DFT results

substitutional Ga on the Sn site in a freestanding puckered SnSe monolayer by HSE06 -> most positive stable charge state 1 e, lowest thermodynamically stable charge state -1 e
rhombohedral LiNbO3 (R3c, no. 161), point defect Ba_Li by DD-RSH-CAM (remark: a further charge may be stable; this method missed its lab check) -> highest stable charge state 1 e, lowest stable defect charge state 0.00 e
alpha-quartz SiO2 (P3221), Sc on Si's site by DD-RSH-CAM (remark: the carriers may be the host's own; a charge may not be stable; this method missed its lab check) -> highest stable charge state 3 e
cubic CdTe, point defect Ti_Cd by r2SCAN+rVV10 with HSE06 band edges (remark: this method missed its lab check) -> highest stable charge state 2 e, lowest stable defect charge state 0.00 e
monoclinic Al7BN8 (Cm, no. 8), point defect Ar_i, ordered phase of the alloy by HSE06 (remark: the carriers may be the host's own; a lower state may be missing; a charge may not be stable; this method missed its lab check) -> highest stable charge state 4 e
rhombohedral Bi3SbTe6 (R-3m, no. 166), point defect Mg_i, ordered phase of the alloy by DD-RSH-CAM (remark: a further charge may be stable; a lower state may be missing; this method missed its lab check) -> highest stable charge state 2 e, lowest stable defect charge state 0.00 e
tetragonal InAlP2 (P-4m2, no. 115), point defect Ta_Al by r2SCAN with HSE06 band edges -> highest stable charge state 2 e
monoclinic BiSbTe3 (P2/m, no. 10), point defect Br_Te, ordered-alloy host, Wyckoff position 1e, coordinated by 2 Sb and 4 Bi (mean bond length 3.23 Å) by DD-RSH-CAM (remark: a further charge may be stable; this method missed its lab check) -> highest stable charge state 1 e, lowest stable defect charge state 0.00 e
InAl3P4 (P-43m), F on P's site, an ordered alloy by r2SCAN with HSE06 band edges (remark: a further charge may be stable) -> highest stable charge state 2 e, lowest stable defect charge state 0.00 e
Ge4Se3S (P-1), interstitial Mo, an ordered alloy by DD-RSH-CAM (remark: a lower state may be missing; a further charge may be stable; this method missed its lab check) -> highest stable charge state 3 e
cubic Mg3CdTe4 (P-43m, no. 215), point defect Cr_Cd, ordered phase of the alloy by r2SCAN+rVV10 with HSE06 band edges (remark: this method missed its lab check) -> highest stable charge state 1 e, lowest stable defect charge state -1 e
tetragonal HfSiO4 (I41/amd, no. 141), point defect Ni_Hf by r2SCAN with HSE06 band edges (remark: a further charge may be stable; this method missed its lab check) -> highest stable charge state 2 e, lowest stable defect charge state -3 e
cubic ZnTe (F-43m, no. 216), point defect Au_i by DD-RSH-CAM (remark: a lower state may be missing; this method missed its lab check) -> highest stable charge state 1 e, lowest stable defect charge state -1 e
rhombohedral Bi2Se3 (R-3m), Cu on Bi's site by DD-RSH-CAM (remark: a further charge may be stable; this method missed its lab check) -> highest stable charge state 0.00 e, lowest stable defect charge state -2 e
Ga3AlP4 (P-43m), Mn on Al's site, an ordered alloy by HSE06 (remark: a charge may not be stable; this method missed its lab check) -> highest stable charge state 1 e
MgAl2O4 spinel (Fd-3m, no. 227), point defect Ce_Al by r2SCAN with HSE06 band edges (remark: not checked against measurements) -> highest stable charge state 1 e